Relaxed structures from a DFT study of an O vacancy near the interface of Al2O3 on In-terminated InAs(001)

They can include metastable forms and reference structures, such as a clean host or a free molecule. Learned potentials proposed many of the starting structures, and made any amorphous part.

A reaction's end (Al62As40H4In48O103), relaxed in r2SCAN:
257
Lattice="12.2171 0 0 0 12.2171 0 -0.1269 -0.2775 28.9809" pbc="T T T"
In 3.262 5.433 0.026
In 2.668 0.164 0.335
In 8.963 6.119 0.522
In 6.304 8.724 0.486
In 11.937 9.047 0.51
In 6.147 2.951 0.601
In 9.204 11.839 0.63
As 1.392 4.143 1.444
As 4.458 7.284 1.63
As 1.483 10.543 1.784
As 10.747 1.29 1.911
As 4.42 1.431 1.859
As 10.663 7.363 2.044
As 7.42 10.551 1.992
As 7.589 4.526 2.07
In 0.093 5.75 3.237
In 3.029 8.916 3.204
In 2.879 2.953 3.325
In 9.178 2.888 3.364
In 5.945 5.985 3.445
In 9.076 8.975 3.384
In 0.046 12.011 3.448
In 5.918 12.099 3.442
As 1.543 7.368 4.779
As 1.528 1.35 4.935
As 7.6 1.347 4.855
As 4.468 4.372 4.891
As 10.747 4.353 4.879
As 7.563 7.457 4.917
As 4.482 10.42 4.864
As 10.666 10.466 4.877
In -0.016 8.879 6.336
In 6.061 2.856 6.388
In 3.014 5.911 6.431
In 9.144 5.881 6.353
In 6.067 8.972 6.434
In 3.023 11.976 6.42
In 9.117 11.992 6.374
In 12.18 2.815 6.457
As 4.58 1.284 7.918
As 10.638 1.269 7.922
As 1.519 4.338 7.937
As 7.617 4.361 7.902
As 4.605 7.376 7.935
As 10.682 7.372 7.901
As 1.487 10.42 7.892
As 7.623 10.473 7.936
In 9.116 2.804 9.431
In -0.026 5.83 9.448
In 3.083 8.932 9.391
In 9.143 8.893 9.428
In -0.035 11.955 9.423
In 3.039 2.795 9.455
In 6.108 5.84 9.501
In 6.123 12.01 9.47
As 1.608 7.337 10.864
As 4.578 10.458 10.929
As 1.485 1.259 10.961
As 7.637 1.306 11.02
As 10.715 4.232 10.956
As 4.591 4.259 11.002
As 7.66 7.367 11.005
As 10.681 10.416 10.95
In 0.096 8.861 12.329
In 3.013 5.776 12.485
In 9.224 5.77 12.457
In 6.096 8.946 12.473
In 3.065 11.988 12.461
In 9.183 11.966 12.493
In 6.002 2.674 12.618
In 0.033 2.777 12.591
As 10.983 7.211 13.825
As 4.478 7.429 13.925
As 1.475 10.443 13.932
As 7.644 4.277 13.986
As 7.604 10.514 14.011
As 4.392 1.227 14.144
As 1.645 4.201 14.114
As 10.772 1.125 14.154
H 8.084 7.411 14.743
In 9.445 8.934 14.954
In 6.589 6.402 15.119
In 8.89 2.448 15.352
In 2.984 9.093 15.534
In 0.147 5.731 15.569
In 5.897 11.892 15.619
In 3.767 3.408 15.731
In 12.127 11.605 15.683
O 7.266 1.267 15.997
O 4.754 10.12 16.118
O 11.032 9.869 16.189
O 6.587 7.747 16.811
O 10.995 5.13 16.888
O 1.384 6.816 17.012
O 1.169 0.137 17.238
O 3.844 7.769 17.164
Al 5.248 8.809 17.174
H 4.45 5.475 17.327
O 9.608 7.71 17.292
O 2.388 2.701 17.38
O 8.921 2.69 17.4
O 1.643 9.703 17.491
O 8.566 9.84 17.459
O 8.133 5.356 17.741
Al 9.769 5.981 17.681
Al 7.228 1.388 17.761
O 11.46 1.893 17.832
Al 7.949 8.2 17.78
Al 10.482 9.333 17.762
O 5.996 0.11 17.927
Al 0.932 1.771 17.904
Al 2.923 6.419 17.884
H 4.744 5.488 18.07
Al 1.096 8.195 18.109
Al 1.827 11.205 18.401
Al 8.178 3.817 18.511
O 8.611 0.577 18.558
O 5.819 9.659 18.583
Al 9.981 1.846 18.727
O 6.689 2.839 18.719
Al 8.695 11.093 18.666
O 10.464 10.822 18.804
O 11.745 8.488 18.855
O 3.421 11.436 18.921
Al 2.887 3.205 18.993
O 2.579 4.984 19.033
Al 5.101 11.253 18.957
O 2.33 7.527 19.276
O 7.566 7.72 19.434
O 5.529 5.176 19.505
O 9.952 6.068 19.451
O 1.561 2.188 19.633
O 9.183 3.165 19.848
O 0.783 11.604 19.915
Al 6.319 6.579 20.032
O 8.025 10.279 20.022
O 4.202 2.72 20.114
Al 5.797 3.553 20.077
Al 11.197 11.615 20.184
O 10.599 1.038 20.343
O 0.162 6.243 20.322
O 5.192 7.907 20.33
Al 6.527 9.255 20.269
O 11.508 3.484 20.495
Al 11.031 5.113 20.464
Al 1.836 5.71 20.525
Al 11.543 7.891 20.551
Al 3.475 8.016 20.551
O 5.508 10.827 20.76
Al 8.989 6.702 20.857
O 9.83 8.235 21.043
Al 0.774 2.847 21.055
O 2.924 9.516 21.24
O 7.405 6.153 21.346
Al 1.511 0.022 21.446
Al 10.05 2.489 21.377
O 3.028 6.593 21.486
Al 8.906 9.803 21.499
O 10.579 10.626 21.543
O 3.266 0.158 21.628
O 6.678 3.641 21.604
O 1.676 4.263 21.62
O 5.892 1.152 21.674
Al 4.189 1.714 21.66
O 10.046 5.564 21.841
O 0.276 8.361 21.904
Al 4.05 10.729 21.933
O 7.296 8.878 21.979
O 0.786 1.47 22.142
Al 6.573 11.814 22.277
O 8.736 1.743 22.358
O 8.246 11.233 22.39
Al 1.608 9.413 22.503
O 0.814 11.02 22.498
Al 7.043 2.238 22.637
Al 7.036 5.191 22.784
O 10.943 3.057 22.947
O 3.775 2.755 22.959
O 5.215 5.22 22.992
Al 3.97 6.47 22.965
O 4.782 7.975 23.13
Al 11.39 10.841 23.122
O 5.332 10.998 23.177
Al 1.451 4.626 23.394
O 0.1 5.684 23.372
Al 6.486 8.202 23.419
Al 8.953 0.273 23.481
O 10.816 0.291 23.541
O 8.434 4.393 23.554
Al 10.404 5.002 23.566
O 2.993 10.455 23.604
Al 12.03 1.77 23.681
O 7.128 0.652 23.807
Al -0.014 7.487 23.784
O 1.769 8.276 23.806
Al 4.739 3.789 23.934
O 7.155 6.659 24.023
O 2.802 5.618 24.051
O 6.295 2.917 24.196
O 11.479 9.409 24.154
O 1.011 3.205 24.318
O 10.436 6.772 24.275
Al 4.24 11.363 24.467
O 6.535 9.127 24.99
Al 2.655 9.215 25.047
O 8.907 11.383 24.966
O 4.462 0.744 25.064
O 0.616 0.948 25.249
Al 8.334 3.684 25.166
Al 6.458 1.337 25.354
O 10.058 4.191 25.363
O 4.485 4.576 25.566
Al 7.467 10.509 25.559
Al 3.38 5.993 25.736
O 0.368 7.556 25.659
Al 7.28 6.445 25.811
O 3.556 7.79 25.753
O 4.193 10.197 25.794
O 8.154 2.053 25.911
Al 1.278 2.507 25.912
Al 11.978 9.302 25.887
Al 10.424 6.925 26.008
O 1.426 10.181 25.988
O 7.228 4.667 26.189
Al 5.174 8.487 26.207
O 6.425 11.781 26.228
O 11.38 10.952 26.388
Al 0.675 11.811 26.409
O 8.727 7.143 26.487
Al 4.067 1.438 26.643
O 5.816 6.921 26.607
Al 9.701 11.195 26.557
O 5.619 2.282 26.729
O 2.749 2.456 26.744
Al 5.639 4.077 26.794
Al 10.869 4.079 26.91
O 10.712 8.473 26.896
O 8.411 9.996 26.945
O 0.146 3.161 27.058
O 2.271 5.68 27.064
O 11.394 5.762 27.059
Al 5.093 11.025 27.133
Al 0.745 6.645 27.152
Al 8.716 1.797 27.616
O 4.013 0.015 27.741
O 9.533 0.241 27.707
O 5.488 9.447 27.746
Al 9.101 8.594 27.762
O 0.958 0.373 27.992
O 10.028 2.925 27.968
H 9.128 5.085 28.001
O 5.004 4.265 28.425
O 0.962 7.66 28.498
O 7.525 1.53 28.834
In 11.92 2.043 28.83
O 8.033 7.736 28.932
O 10.018 9.757 28.961

A reaction's end (Al62As40H4In48O103), relaxed in r2SCAN:
257
Lattice="12.2171 0 0 0 12.2171 0 -0.1269 -0.2775 28.9809" pbc="T T T"
In 3.282 5.444 0.02
In 2.686 0.178 0.328
In 8.95 6.13 0.546
In 6.305 8.751 0.51
In 11.94 9.031 0.487
In 6.158 2.98 0.605
In 9.222 11.837 0.63
As 1.387 4.187 1.444
As 4.443 7.317 1.638
As 1.46 10.57 1.772
As 10.731 1.321 1.913
As 4.407 1.482 1.86
As 7.41 10.596 1.996
As 7.559 4.565 2.104
As 10.643 7.404 2.06
In 0.084 5.799 3.241
In 3.007 8.964 3.207
In 2.869 3.011 3.331
In 9.165 2.93 3.375
In 9.068 9.03 3.399
In 0.034 12.048 3.45
In 5.902 12.152 3.442
In 5.917 6.035 3.473
As 1.51 7.439 4.794
As 1.499 1.417 4.933
As 7.57 1.407 4.87
As 4.428 4.441 4.932
As 10.721 4.418 4.885
As 7.531 7.532 4.926
As 4.451 10.488 4.867
As 10.636 10.539 4.906
In 6.038 2.923 6.413
In 9.112 5.958 6.352
In 12.17 8.949 6.364
In 6.043 9.06 6.443
In 3 12.064 6.421
In 9.085 12.074 6.408
In 12.161 2.892 6.462
In 2.978 6.009 6.464
As 4.537 1.369 7.948
As 10.602 1.38 7.944
As 7.588 4.453 7.917
As 10.615 7.46 7.922
As 1.456 10.524 7.898
As 1.457 4.447 7.96
As 4.575 7.489 7.963
As 7.56 10.581 7.972
In 3.072 9.083 9.413
In 12.143 12.054 9.427
In 3.013 2.931 9.457
In 9.095 2.927 9.467
In 6.071 5.933 9.515
In 12.098 5.913 9.484
In 9.077 8.993 9.452
In 6.064 12.109 9.537
As 1.538 7.478 10.802
As 1.431 1.412 10.946
As 10.614 10.544 10.943
As 7.575 1.465 11.041
As 4.55 4.377 11.038
As 7.599 7.461 11.038
As 4.521 10.585 11.043
As 10.624 4.364 11.071
In 0.077 9.024 12.29
In 2.929 5.952 12.416
In 9.128 -0.099 12.477
In 3.019 0.022 12.498
In -0.047 2.833 12.63
In 9.127 5.928 12.601
In 6.021 8.968 12.551
In 6.056 2.902 12.698
As 10.959 7.425 13.799
As 7.576 10.603 13.941
As 1.337 10.726 13.877
As 4.36 7.471 13.982
As 1.564 4.384 14.064
As 10.65 1.253 14.207
As 4.473 1.35 14.231
As 7.474 4.594 14.21
In 9.362 9.063 15.03
In 2.935 9.337 15.298
In 8.753 2.638 15.357
In 0.053 5.918 15.53
H 8.357 7.711 15.55
In 3.553 3.489 15.615
In 5.965 11.825 15.667
In 5.526 5.838 15.822
In 11.986 11.722 15.763
O 7.201 1.326 16.015
O 4.723 9.998 16.147
O 11.05 9.892 16.251
O 6.516 7.571 16.745
O 10.974 5.065 16.787
O 1.331 6.87 17.038
O 1.231 0.188 17.193
O 4.092 7.2 17.224
Al 5.179 8.611 17.167
O 2.363 2.835 17.339
O 8.931 2.661 17.418
O 1.828 9.738 17.43
O 8.537 9.729 17.375
H 4.853 1.983 17.466
O 9.774 7.636 17.548
H 4.372 1.428 17.585
Al 8.005 8.001 17.556
Al 9.832 5.888 17.733
Al 7.331 1.324 17.772
O 11.477 1.847 17.78
O 8.169 5.306 17.808
Al 10.505 9.269 17.818
Al 0.949 1.811 17.87
Al 2.789 6.355 17.946
O 6.29 -0.169 17.952
Al 1.169 8.294 18.096
Al 1.924 11.264 18.344
O 8.726 0.509 18.507
Al 8.2 3.759 18.572
O 5.614 9.491 18.606
Al 8.612 11.011 18.571
Al 10.024 1.793 18.72
O 6.733 2.723 18.759
O 10.401 10.755 18.809
O 3.518 11.627 18.82
O 11.874 8.578 18.914
Al 2.925 3.202 18.991
Al 5.148 11.158 18.951
O 2.58 4.967 19.072
O 2.387 7.59 19.234
O 7.533 7.672 19.286
O 5.539 5.071 19.383
O 10.009 5.902 19.488
O 1.588 2.181 19.585
O 9.217 3.067 19.868
Al 6.354 6.468 19.888
O 0.826 11.556 19.857
O 7.983 10.215 19.962
O 4.207 2.68 20.114
Al 5.808 3.503 20.058
Al 11.211 11.543 20.141
Al 6.545 9.109 20.196
O 10.678 0.987 20.329
O 0.214 6.228 20.34
O 5.244 7.762 20.398
O 11.556 3.442 20.485
Al 11.111 5.075 20.546
Al 3.536 7.966 20.529
Al 1.851 5.644 20.598
Al 11.595 7.889 20.551
O 5.525 10.753 20.747
Al 9.041 6.623 20.832
Al 0.809 2.784 21.05
O 9.853 8.178 20.96
O 7.444 6.063 21.24
O 2.961 9.463 21.225
Al 1.535 -0.05 21.414
Al 10.092 2.414 21.375
Al 8.908 9.748 21.424
O 3.035 6.572 21.488
O 10.6 10.554 21.508
O 3.29 0.094 21.603
O 5.917 1.089 21.641
Al 4.215 1.65 21.643
O 6.694 3.582 21.586
O 1.701 4.199 21.649
O 10.096 5.549 21.884
O 0.284 8.312 21.946
O 7.336 8.801 21.934
Al 4.081 10.671 21.927
O 0.839 1.405 22.125
Al 6.592 11.74 22.227
O 8.766 1.684 22.345
O 8.269 11.175 22.346
Al 1.646 9.36 22.501
O 0.83 10.952 22.457
Al 7.067 2.172 22.611
Al 7.07 5.148 22.718
O 3.821 2.694 22.946
O 10.989 2.982 22.929
O 5.247 5.178 22.964
Al 4.008 6.433 22.952
Al 11.406 10.775 23.089
O 4.802 7.939 23.168
O 5.357 10.95 23.167
Al 8.973 0.211 23.45
Al 1.481 4.584 23.427
O 0.13 5.642 23.395
Al 6.519 8.16 23.385
O 10.844 0.225 23.509
O 8.461 4.355 23.522
Al 10.416 4.982 23.594
O 3.009 10.419 23.594
Al 12.065 1.701 23.665
O 7.147 0.593 23.781
Al 0.008 7.457 23.795
O 1.788 8.243 23.82
Al 4.782 3.742 23.91
O 2.838 5.592 24.047
O 7.204 6.617 23.965
O 6.34 2.869 24.177
O 11.489 9.379 24.166
O 1.051 3.147 24.318
O 10.463 6.744 24.294
Al 4.261 11.327 24.45
O 8.93 11.347 24.947
O 6.569 9.084 24.965
O 4.485 0.705 25.055
Al 8.337 3.635 25.126
Al 2.665 9.188 25.057
O 0.627 0.9 25.245
Al 6.484 1.29 25.332
O 10.07 4.151 25.341
O 4.502 4.516 25.54
Al 7.488 10.471 25.533
Al 3.437 5.97 25.733
O 0.381 7.537 25.674
Al 7.303 6.404 25.759
O 3.552 7.773 25.775
O 4.215 10.167 25.779
O 8.174 2.012 25.893
Al 1.302 2.454 25.914
Al 11.984 9.276 25.896
Al 10.435 6.901 26.026
O 1.436 10.156 25.998
O 7.253 4.63 26.16
Al 5.193 8.448 26.168
O 6.448 11.741 26.213
O 11.385 10.919 26.415
Al 0.681 11.779 26.419
O 5.799 6.851 26.507
O 8.729 7.117 26.479
Al 9.705 11.182 26.549
Al 4.1 1.397 26.638
O 5.646 2.248 26.712
O 2.765 2.389 26.761
Al 5.663 4.043 26.771
Al 10.894 4.043 26.88
O 10.725 8.438 26.927
O 8.427 9.973 26.928
O 0.169 3.13 27.046
O 11.411 5.724 27.05
O 2.304 5.655 27.052
Al 5.118 10.982 27.119
Al 0.769 6.61 27.151
Al 8.721 1.791 27.605
O 4.049 -0.026 27.746
O 9.521 0.226 27.702
O 5.519 9.396 27.717
Al 9.098 8.578 27.761
O 10.043 2.91 27.945
O 0.959 0.36 27.995
H 9.136 5.072 28.046
O 5.021 4.263 28.399
O 0.968 7.603 28.522
O 7.538 1.57 28.837
In 11.929 2.043 28.831
O 8.013 7.734 28.925
O 10.009 9.746 28.968

A reaction's end (Al62As40H4In48O103), relaxed in r2SCAN:
257
Lattice="12.2171 0 0 0 12.2171 0 -0.1269 -0.2775 28.9809" pbc="T T T"
In 3.253 5.445 0.021
In 2.657 0.169 0.334
In 8.962 6.117 0.529
In 6.302 8.727 0.489
In 11.931 9.043 0.506
In 6.136 2.969 0.601
In 9.21 11.838 0.632
As 1.405 4.142 1.45
As 4.473 7.275 1.642
As 1.489 10.534 1.781
As 10.757 1.285 1.915
As 4.426 1.429 1.858
As 10.671 7.36 2.049
As 7.433 10.548 1.997
As 7.596 4.522 2.081
In 0.117 5.758 3.236
In 3.054 8.92 3.205
In 2.908 2.961 3.334
In 9.198 2.891 3.371
In 9.099 8.982 3.393
In 5.94 12.108 3.441
In 5.968 5.984 3.469
In 0.069 12.009 3.455
As 1.58 7.366 4.784
As 1.567 1.345 4.937
As 7.635 1.338 4.863
As 4.504 4.362 4.924
As 10.784 4.351 4.878
As 7.6 7.457 4.93
As 4.52 10.416 4.863
As 10.7 10.46 4.899
In 6.116 2.842 6.417
In 9.196 5.887 6.358
In 0.037 8.875 6.354
In 6.113 8.982 6.443
In 3.075 11.978 6.42
In 9.159 11.998 6.396
In 0.015 2.821 6.455
In 3.049 5.918 6.452
As 4.648 1.246 7.945
As 10.699 1.281 7.929
As 7.694 4.352 7.912
As 10.761 7.342 7.918
As 4.652 7.388 7.947
As 1.55 10.427 7.903
As 1.573 4.324 7.959
As 7.669 10.475 7.96
In 9.226 8.892 9.41
In 3.155 8.96 9.416
In 0.032 11.97 9.424
In 3.117 2.778 9.458
In 9.214 2.826 9.463
In 0.031 5.791 9.502
In 6.158 5.824 9.487
In 6.19 11.994 9.543
As 1.685 7.335 10.858
As 7.754 7.333 10.949
As 10.748 10.435 10.929
As 1.539 1.285 10.987
As 7.737 1.329 11.036
As 4.673 4.225 11.003
As 4.651 10.431 11.025
As 10.81 4.197 11.07
In 0.17 8.887 12.284
In 3.13 5.805 12.454
In 9.254 5.77 12.49
In 6.228 8.836 12.492
In 3.099 12.021 12.483
In 9.337 12.029 12.505
In 0.11 2.699 12.741
In 6.2 2.767 12.653
As 10.959 7.323 13.752
As 4.911 7.037 13.93
As 1.612 10.362 13.939
As 7.686 10.553 13.886
As 4.593 1.195 14.134
As 7.759 4.338 14.135
As 1.722 4.312 14.168
As 10.943 0.979 14.302
In 3.395 8.822 14.979
In 9.362 8.933 14.998
In 9.019 2.4 15.355
In 0.039 5.888 15.511
In 3.817 3.24 15.637
H 8.191 7.728 15.573
In 6.049 11.764 15.618
In 0.143 11.289 15.896
O 7.33 1.237 15.971
O 4.878 9.958 16.002
In 6.198 5.437 16.096
O 10.984 9.736 16.251
H 2.612 5.415 16.369
H 3.37 5.451 16.506
O 10.874 5.072 16.712
O 6.409 7.46 16.988
O 1.11 6.993 17.064
O 3.738 7.687 17.1
O 1.281 0.319 17.243
Al 5.169 8.684 17.188
O 8.94 2.673 17.415
O 2.497 2.871 17.354
O 8.494 9.765 17.45
O 1.337 9.98 17.519
O 8.017 5.251 17.583
Al 9.706 5.888 17.622
O 9.642 7.63 17.555
Al 7.264 1.362 17.731
Al 7.911 8.077 17.66
Al 10.4 9.27 17.845
O 6.06 0.029 17.892
Al 0.961 1.93 17.86
O 11.485 1.995 17.878
Al 2.644 6.559 17.882
Al 0.969 8.421 18.105
O 8.624 0.547 18.54
Al 8.182 3.774 18.541
Al 1.815 11.373 18.457
O 5.732 9.606 18.561
Al 8.63 11.056 18.629
Al 9.99 1.821 18.74
O 6.682 2.793 18.694
O 10.401 10.822 18.794
Al 5.106 11.226 18.94
O 3.434 11.458 18.926
Al 2.915 3.358 19.005
O 2.516 5.127 19.04
O 11.688 8.572 18.978
O 2.222 7.725 19.239
O 5.509 5.13 19.349
O 9.745 5.777 19.401
O 7.534 7.667 19.4
O 1.566 2.337 19.571
O 9.135 3.083 19.876
Al 6.228 6.544 19.945
O 0.755 11.677 19.945
Al 5.787 3.555 20.032
O 7.969 10.255 20.001
O 4.181 2.759 20.113
Al 6.492 9.203 20.232
Al 11.158 11.586 20.179
O 0.047 6.249 20.313
O 5.124 7.877 20.305
O 10.585 1.012 20.357
O 11.461 3.475 20.526
Al 10.938 5.087 20.484
Al 3.409 8.057 20.514
Al 1.723 5.738 20.567
Al 11.503 7.921 20.615
O 5.488 10.809 20.743
Al 8.875 6.678 20.755
Al 0.752 2.86 21.03
O 9.766 8.185 20.991
O 7.302 6.131 21.295
O 2.883 9.541 21.255
Al 10.019 2.451 21.392
Al 1.472 0.022 21.497
O 2.94 6.644 21.461
Al 8.856 9.772 21.472
O 10.551 10.57 21.533
O 3.231 0.169 21.626
Al 4.163 1.724 21.645
O 6.641 3.627 21.577
O 1.636 4.279 21.62
O 5.856 1.135 21.657
O 9.963 5.597 21.834
Al 4.026 10.743 21.912
O 0.248 8.344 21.966
O 7.254 8.853 21.955
O 0.766 1.496 22.133
Al 6.545 11.794 22.254
O 8.696 1.721 22.361
O 8.219 11.21 22.375
Al 1.594 9.42 22.542
O 0.769 11.012 22.519
Al 7.004 2.225 22.617
Al 6.989 5.189 22.754
Al 3.917 6.477 22.93
O 3.735 2.751 22.951
O 10.887 3.044 22.961
O 5.159 5.217 22.954
O 4.739 7.971 23.123
Al 11.341 10.821 23.125
O 5.299 10.986 23.161
Al 1.405 4.627 23.401
O 0.058 5.687 23.352
Al 6.444 8.189 23.402
Al 8.913 0.256 23.474
O 10.78 0.279 23.521
O 8.391 4.395 23.538
Al 10.337 5.023 23.553
O 2.954 10.465 23.617
Al 11.989 1.773 23.677
O 7.087 0.63 23.794
Al -0.043 7.487 23.79
O 1.754 8.276 23.835
Al 4.704 3.79 23.915
O 2.763 5.624 24.035
O 7.113 6.647 24.006
O 6.26 2.91 24.172
O 11.444 9.405 24.173
O 0.972 3.205 24.317
O 10.405 6.775 24.279
Al 4.221 11.354 24.461
O 6.509 9.118 24.978
O 8.882 11.372 24.959
O 4.443 0.735 25.056
Al 8.299 3.677 25.147
Al 2.639 9.216 25.069
O 0.578 0.943 25.244
Al 6.426 1.328 25.337
O 10.016 4.201 25.357
O 4.459 4.581 25.546
Al 7.443 10.496 25.553
Al 3.351 5.993 25.72
O 0.337 7.544 25.663
Al 7.26 6.439 25.797
O 3.539 7.787 25.767
O 4.175 10.193 25.795
O 8.125 2.045 25.892
Al 1.248 2.5 25.907
Al 11.955 9.295 25.899
Al 10.401 6.918 26.012
O 1.401 10.175 26.006
O 7.201 4.661 26.174
Al 5.16 8.478 26.21
O 6.405 11.772 26.222
O 11.354 10.947 26.397
Al 0.649 11.808 26.411
O 8.704 7.14 26.482
Al 4.045 1.434 26.633
O 5.806 6.917 26.61
Al 9.674 11.192 26.552
O 5.593 2.283 26.71
O 2.724 2.448 26.729
Al 5.613 4.077 26.779
Al 10.838 4.072 26.898
O 10.696 8.46 26.91
O 8.392 9.986 26.94
O 0.12 3.159 27.052
O 2.25 5.67 27.054
O 11.369 5.751 27.061
Al 5.075 11.022 27.133
Al 0.722 6.631 27.152
Al 8.686 1.795 27.602
O 3.995 0.014 27.737
O 9.5 0.238 27.702
O 5.474 9.444 27.748
Al 9.086 8.59 27.763
O 0.941 0.375 27.99
O 10.003 2.916 27.956
H 9.102 5.082 28.005
O 4.987 4.266 28.413
O 0.951 7.644 28.499
O 7.498 1.545 28.822
In 11.902 2.047 28.825
O 8.031 7.733 28.941
O 10.011 9.756 28.96
